DFT results

According to LDA, KIrTeSe in C2/m (remark: doubtful: it includes the strain energy of another functional's geometry) has a mixing energy relative to KIrTe2 and KIrSe2 in the R-3m structure of 26.18 meV per atom.